r2SCAN molecular dynamics predicts that the recoil ejection of Cu from the surface of pristine Cu(111) after an uptake of 1.5 O atoms nm⁻² (kick along the outward normal to Cu, 9 Cu-Cu and 1 Cu-O bonds to the surface, 1.09 Å below the highest atom, 0.66 nm² cell at 0 K, one trajectory at 6.243 eV recoil) has a height of the Cu atom above its initial position at 114.45 fs of 3.50 Å and a height of the Cu atom above its initial position at 156.45 fs of 4.01 Å.